Calculated properties

Calculations on the L10 NiCu (110) surface (No. 123) (d_slab = 15.7 Å) with rev-vdW-DF2 (remark: doubtful) yield a mean density of states in a window of roughly ±0.2 eV centred on EF of 1.233 states/eV per atom.